DFT results

According to PBEsol, a neutral Ag interstitial in LaYAgZn in P4mm (32-atom cell) has a N(E) within ~0.4 eV of E$_F$ of 0.858 states/eV per atom.
At the PBEsol level, C12 Hf4 Nb1 Ta11 in R3m, rhombohedral shows a N(E) within ~0.4 eV of E$_F$ of 0.420 states/eV per atom.
According to r2SCAN, a neutral Cu interstitial in MoSi2C3 in P63mc (48-atom cell) has a N(E) within ~0.4 eV of E$_F$ of 0.322 states/eV per atom.
At the HSE06 level, a thin film exposing the (10-10) face of La1 Ru1 Zn1 (film thickness ~12 Å, plane indexed on the ordered lattice) shows a calculated band-gap energy of 0.00 eV.
According to BEEF-vdW, Pt2 Y3 Zn9 in C2/m, monoclinic has a N(E) within ~0.4 eV of E$_F$ of 0.486 states/eV per atom.
According to PBEsol, a (100) slab of Ge2 La1 Ni1 Zn1 in I-4m2, tetragonal (slab thickness = 4.1 Å) (remark: doubtful) has a work function of 3.96 eV.
At the BLYP level, a molybdenum substitutional on niobium (Mo$_\text{Nb}$) (site 1 of 2) in Nb3 Ni5 Sb5 in C2, monoclinic (site fraction 1/6) shows a calculated max. energy gap near E$_F$ of 0.446 eV and a calculated highest occupied to lowest unoccupied eigenvalue gap of 0.000 eV.
At the BEEF-vdW level, Sn substituting for Ga in CaRh2GaSi in I4mm (1 in 5) shows a ΔE$_{sub}$ of 0.48 eV.
At the vdW-DF level, a lanthanum substitutional on scandium (La$_\text{Sc}$) (13-fold site) in O1 P4 Sc5 in I4, tetragonal (site fraction 1/15) shows a N(E) within ~0.4 eV of E$_F$ of 0.246 states/eV per atom.
At the HSE06 level, Fr2NaLiTe2 in P-4m2 shows a crystallographic density D$_x$ of 5.125 g/cm3, an average nearest-neighbor distance of 3.350 Å, a mean Na–neighbor distance (4 nearest neighbors) of 3.063 Å and a mean Li–neighbor distance (4 nearest neighbors) of 3.063 Å.
At the r2SCAN level, a carbon substitutional on boron (C$_\text{B}$) in B3 Cs1 H3 in Fm-3m, cubic (site fraction 1/24) (remark: doubtful) shows a ΔE$_{sub}$ of 2.93 eV.
According to HSE06, a lithium substitutional on titanium (Li$_\text{Ti}$) (12-fold site) in Se4 Ti5 in I4/m, tetragonal (10% Li-doped) has a N(E) within ~0.4 eV of E$_F$ of 0.455 states/eV per atom.
At the r2SCAN level, Al2 Au2 La1 Zn1 in P-3m1, trigonal shows a N(E) within ~0.2 eV of E$_F$ of 0.466 states/eV per atom.
At the r2SCAN level, a neutral germanium monovacancy (V$_\text{Ge}$) (site 2 of 4) in Ge4 Ni1 Pt3 Ti4 in R3m, rhombohedral (supercell size: 36 atoms) shows an average outward breathing displacement of the defect's nearest neighbours of -0.008 Å and a largest host-atom relaxation distance of 0.054 Å.
At the MS1 level, Ni1 Sc3 Zn2 in C2/m, monoclinic shows a N(E) within ~0.4 eV of E$_F$ of 0.660 states/eV per atom.
At the HSE06 level, Ru3P2 in P-3m1 shows a N(E) within ~0.4 eV of E$_F$ of 0.354 states/eV per atom.
According to PBEsol, a (110) slab of Ga1 Rh1 Ti1 V1 in F-43m, cubic (slab thickness = 8.6 Å) has a N(E) within ~0.2 eV of E$_F$ of 0.805 states/eV per atom, a spin polarisation near the Fermi level of 22.04 % and a max. atomic spin moment m$_s$ of 2.094 μB.
At the PBEsol level, a neutral cobalt antisite on the platinum site (Co$_\text{Pt}$) (next to 4 Co, 4 Fe, 2 Ni and 2 Pt) in Co2 Fe3 Ni5 Pt2 in Pmm2, orthorhombic (vs. pure elements, 48 atoms/cell) shows an E$_{form}$ of 0.30 eV.
At the PBEsol+DMFT level, Ir3 Mn4 Pt1 Sn4 in P-43m, cubic (remark: not the ground state) shows a calculated band-gap energy of 0.00 eV.
At the HSE06 level, a neutral antimony monovacancy (V$_\text{Sb}$) in Al2 Ga2 P3 Sb1 in P3m1, trigonal (vs. pure elements, 32 atoms/cell) (remark: doubtful: it includes the strain energy of another functional's geometry) shows an E$_{form}$ of 2.06 eV.
At the BEEF-vdW level, a neutral W vacancy in WRuNi2 in P4/mmm (32-atom cell) shows a N(E) within ~0.4 eV of E$_F$ of 0.898 states/eV per atom.
At the r2SCAN+rVV10 level, Cl4 Cs2 O2 Os1 in I4/mmm, tetragonal shows an electron band mass of 4.97 m_0.
At the PBEsol level, Pd2 Sc1 Sn1 in P6$_3$/mmc, hexagonal shows a frequency of the lowest Γ-point optical mode (negative values denote imaginary frequencies) of 55.43 1/cm.
According to rev-vdW-DF2, a bismuth substitutional on tellurium (Bi$_\text{Te}$) in Mo1 Nb1 Se2 Te2 in P-6m2, hexagonal (site fraction 1/8) (remark: doubtful: the cell may not be fully relaxed) has a N(E) within ~0.4 eV of E$_F$ of 0.621 states/eV per atom.